Calculations on Co6ZnGe (space group P4/mmm) (non-spin-polarized) with mTASK yield a calculated electronic band gap of 0.0 eV.